Computed values

K3InI4 [Cmmm]
functional: r2SCAN+rVV10 shifted to the HSE06 gap
n∞: 1.91
high-frequency dielectric constant: 3.66
real part of the complex refractive index at 589 nm: 1.99
long-wavelength birefringence: 0.001
birefringence value (Δn) at λ = 589 nm: 0.001
Abbe number: 15

ZnVO3 [Cmcm]
functional: r2SCAN+U shifted to the HSE06 gap
n∞: 1.89
high-frequency dielectric constant: 3.56
real part of the complex refractive index at 589 nm: 1.93
long-wavelength birefringence: 0.180
birefringence value (Δn) at λ = 589 nm: 0.191
Abbe number: 28

C8H16N4O2 [P21/c]
functional: r2SCAN+rVV10 shifted to the HSE06 gap
n∞: 1.65
high-frequency dielectric constant: 2.74
real part of the complex refractive index at 589 nm: 1.67
long-wavelength birefringence: 0.009
birefringence value (Δn) at λ = 589 nm: 0.006
Abbe number: 63

RbBa2PtO4 [I4/mmm]
functional: r2SCAN shifted to the HSE06 gap
n∞: 2.17
high-frequency dielectric constant: 4.72
real part of the complex refractive index at 589 nm: 2.34
long-wavelength birefringence: 0.199
birefringence value (Δn) at λ = 589 nm: 0.347
direct absorption edge (α = 1 μm⁻¹): 1.63 eV

C3H7NS [P212121]
functional: r2SCAN+rVV10 shifted to the HSE06 gap
n∞: 1.75
high-frequency dielectric constant: 3.08
real part of the complex refractive index at 589 nm: 1.80
long-wavelength birefringence: 0.188
birefringence value (Δn) at λ = 589 nm: 0.232
Abbe number: 21

C7H9N2O4P [P-1]
functional: r2SCAN+rVV10 shifted to the HSE06 gap
n∞: 1.71
high-frequency dielectric constant: 2.94
real part of the complex refractive index at 589 nm: 1.75
long-wavelength birefringence: 0.385
birefringence value (Δn) at λ = 589 nm: 0.434
Abbe number: 25

PbSn2Br6 [R-3m]
functional: r2SCAN+rVV10 shifted to the HSE06 gap
n∞: 2.27
high-frequency dielectric constant: 5.17
real part of the complex refractive index at 589 nm: 2.41
long-wavelength birefringence: 0.080
birefringence value (Δn) at λ = 589 nm: 0.087
Abbe number: 12

Rb2Zn2OS2 [C2/m]
functional: r2SCAN shifted to the HSE06 gap
n∞: 2.00
high-frequency dielectric constant: 3.99
real part of the complex refractive index at 589 nm: 2.06
long-wavelength birefringence: 0.100
birefringence value (Δn) at λ = 589 nm: 0.122
Abbe number: 21

lanthanum oxide fluoride (LaOF) [Pnma]
functional: r2SCAN shifted to the HSE06 gap
n∞: 1.81
high-frequency dielectric constant: 3.29
real part of the complex refractive index at 589 nm: 1.84
long-wavelength birefringence: 0.029
birefringence value (Δn) at λ = 589 nm: 0.031
Abbe number: 51

EuGaTeO6 [P312]
functional: r2SCAN shifted to the HSE06 gap
n∞: 1.88
high-frequency dielectric constant: 3.54
real part of the complex refractive index at 589 nm: 1.93
long-wavelength birefringence: 0.026
birefringence value (Δn) at λ = 589 nm: 0.041
Abbe number: 18

Li2CeNpS4 [P2/m]
functional: r2SCAN shifted to the HSE06 gap
n∞: 2.44
high-frequency dielectric constant: 5.97
real part of the complex refractive index at 589 nm: 2.85
long-wavelength birefringence: 0.272
birefringence value (Δn) at λ = 589 nm: 0.695
direct absorption edge (α = 1 μm⁻¹): 1.64 eV

V3S5 [P1]
functional: r2SCAN shifted to the HSE06 gap
n∞: 4.39
high-frequency dielectric constant: 19.3
real part of the complex refractive index at 589 nm: 3.80
long-wavelength birefringence: 1.099
birefringence value (Δn) at λ = 589 nm: 0.855
direct absorption edge (α = 1 μm⁻¹): 0.75 eV